First-principles data

Formula  Space group  Case  Theory  Remark  Result
tetragonal SrTiO3  I4/mcm, #140  Ru-for-Ti substitution, charge +1, spin 3/2, about C1 symmetry, nucleus: O with 1 Ru at 1.91 Å, 1 Ti at 2.06 Å and 2 Sr at 2.68 Å, 1.91 Å from the atom with the most spin  DD-PBE0 on HSE06 geometries  some of the distortion may be the host's own  isotropic hyperfine interaction with the oxygen-17 nucleus -3.01 MHz; anisotropic ¹⁷O hyperfine coupling constant b (A∥ = a + 2b) 4.87 MHz; nuclear quadrupole coupling constant of ¹⁷O -4.20 MHz; spin density integrated over the atom's Voronoi cell 0.167 electrons
m-HfO2  -  Sc-C pair (Sc_Hf–C_O), charge 0, spin 1/2, on the O site with 3 Hf at a mean 2.08 Å, about C1 symmetry, nucleus: O with 4 Hf at 2.11 to 2.27 Å, 2.55 Å from the atom with the most spin  r2SCAN on HSE06 geometries  in a test radical the isotropic part was over 25% off the all-electron value  isotropic hyperfine interaction with the oxygen-17 nucleus -15.6 MHz; anisotropic ¹⁷O hyperfine coupling constant b (A∥ = a + 2b) -4.46 MHz
alpha-Al2O3  R-3c, #167  Mn-for-Al substitution, charge -1, spin 5/2, about C3 symmetry, nucleus: O with 3 Al at 1.81 to 1.93 Å and 1 Mn at 2.21 Å, 2.21 Å from the atom with the most spin, mean of 3 alike  PBEsol on HSE06 geometries  -  isotropic hyperfine interaction with the oxygen-17 nucleus -9.46 MHz; anisotropic ¹⁷O hyperfine coupling constant b (A∥ = a + 2b) -1.81 MHz; nuclear quadrupole coupling constant of ¹⁷O 2.43 MHz; spin density integrated over the atom's Voronoi cell 0.063 electrons
β-Ga2O3  C2/m  Li on Ga's site next to Si on Ga's site, charge +1, spin 1, on the Ga site with 4 O at a mean 1.84 Å and the Ga site with 4 O at a mean 1.84 Å, about C1 symmetry, nucleus: O with 2 Ga at 1.90 to 2.01 Å and 1 Li at 1.95 Å, 2.95 Å from the atom with the most spin  PBEsol on HSE06 geometries  -  isotropic hyperfine interaction with the oxygen-17 nucleus -15.7 MHz; anisotropic ¹⁷O hyperfine coupling constant b (A∥ = a + 2b) -47.2 MHz; nuclear quadrupole coupling constant of ¹⁷O -7.65 MHz; spin density integrated over the atom's Voronoi cell 0.638 electrons
MgO  -  Li-B pair (Li_Mg–B_Mg), charge -1, spin 1/2, about Cs symmetry, nucleus: O with 6 Mg at 2.04 to 2.12 Å, 4.16 Å from the atom with the most spin, mean of 2 alike  r2SCAN on HSE06 geometries  in a test radical the isotropic part was over 25% off the all-electron value  isotropic hyperfine interaction with the oxygen-17 nucleus -7.30 MHz; anisotropic ¹⁷O hyperfine coupling constant b (A∥ = a + 2b) -0.36 MHz
anatase (TiO2)  -  Cr-for-Ti substitution, charge +1, spin 1/2, about Cs symmetry, nucleus: O with 1 Cr at 1.63 Å and 2 Ti at 2.24 to 2.35 Å, 1.63 Å from the atom with the most spin  r2SCAN on HSE06 geometries  in a test radical the isotropic part was over 25% off the all-electron value  isotropic hyperfine interaction with the oxygen-17 nucleus 15.7 MHz; anisotropic ¹⁷O hyperfine coupling constant b (A∥ = a + 2b) 8.28 MHz
HfZrO4  Pc  Al on Hf's site next to N on O's site, polar orthorhombic phase, Hf and Zr in alternate (001) planes, charge +3, spin 1/2, on the O site with 2 Hf and 1 Zr at a mean 2.11 Å, about C1 symmetry, nucleus: O with 1 Al at 1.89 Å, 1 Hf at 2.15 Å and 2 Zr at 2.23 to 2.28 Å, 2.61 Å from the atom with the most spin  DD-PBE0 on HSE06 geometries  -  isotropic hyperfine interaction with the oxygen-17 nucleus -0.75 MHz; anisotropic ¹⁷O hyperfine coupling constant b (A∥ = a + 2b) -1.97 MHz; nuclear quadrupole coupling constant of ¹⁷O -1.84 MHz; spin density integrated over the atom's Voronoi cell 0.010 electrons
ZnO  -  S-Cu pair (S_O–Cu_Zn), charge +1, spin 1, about Cs symmetry, nucleus: O with 1 Cu at 1.90 Å and 3 Zn at 2.02 to 2.03 Å, 1.9 Å from the atom with the most spin  r2SCAN on HSE06 geometries  another electronic state than HSE06's; in a test radical the isotropic part was over 25% off the all-electron value  isotropic hyperfine interaction with the oxygen-17 nucleus -26.7 MHz; anisotropic ¹⁷O hyperfine coupling constant b (A∥ = a + 2b) -16.3 MHz